According to DFT-HSE06, Ba2Cd (#139) has a calculated band gap of 0.00 eV.
According to DFT (LDA), a Bi-on-Mn substitution in MnFe2Al (#139) (1 out of 8) has a calculated gap between filled and empty levels of 0.000 eV.
At the DFT-r2SCAN level, the (100) surface of BaSr2Zn4 (#71) (slab thickness = 11.0 Å) shows a surface energy of 0.60 J/m2.
According to MACE-MPA-0 (machine-learned potential), a Cd-on-Ti substitution in L12 TiPt3 (1 out of 8) has a substitution energy of 1.92 eV.
According to r2SCAN+D3(BJ)-ATM, the neutral F vacancy in LiTcF6 (#225) (vs. pure elements, 32 atoms/cell) has a formation energy of 3.91 eV.
At the v2-sregTM level, CoPd (#187) shows a density of states within about 0.4 eV of the Fermi level of 0.945 states/eV per atom, a spin polarisation near the Fermi level of -63.77 % and a largest spin moment on one atom of 2.067 μB. In the lab, CoPd (phase not stated) shows an ordered moment of 1.97 μB (for Co, neutron diffraction).
According to DFT-HSE06, the (001) surface of MgMnF4 (#15) (slab thickness = 3.6 Å) has a mean distance to the nearest neighbour of 2.048 Å, a distance between the film's outermost nuclei of 1.957 Å and a shortest distance between two atoms of 1.997 Å.
According to DFT-PBEsol, the neutral Ni vacancy in CoNi (#164) (36-atom host supercell) (remark: doubtful) has a net spin moment of the cell of 40.62 μB.